First-principles data

Calculations on KTa₁₀W₄₀Te₁₀ (I4/m) with r2SCAN yield an energy of formation of 0.0 eV/atom. With r2SCAN+rVV10, we obtain for SiAs₂Se₅ (P2₁/c) an energy of formation of -0.3 eV/atom. Calculations on VPd6Ag (Fm-3m) with r2SCAN yield an energy of formation of -0.1 eV/atom. With r2SCAN, we obtain for MgSi₃ (Cmcm) an energy of formation of 0.0 eV/atom. With r2SCAN+rVV10, we obtain for Hg2Zn3O5 (C2) an energy of formation of -1.1 eV/atom. Calculations on Mo2O3 (P4/mbm) with r2SCAN yield an energy of formation of -1.8 eV/atom. With r2SCAN+U+rVV10, we obtain for Y₂CoSnO₆ (P2₁/m) an energy of formation of -2.8 eV/atom. Calculations on NiSi₉ (R-3m) with r2SCAN yield an energy of formation of -0.1 eV/atom. Calculations on Ca₂CuSnGeAs (P6₃mc) with r2SCAN yield an energy of formation of -0.7 eV/atom. With r2SCAN+rVV10, we obtain for B₃N₃I₂ (Pc) an energy of formation of -1.1 eV/atom. With r2SCAN, we obtain for BaRu₂O₆ (P-31m) an energy of formation of -1.7 eV/atom. With r2SCAN, we obtain for V₅Mn₂Zn₃ (Pmma) an energy of formation of -0.1 eV/atom.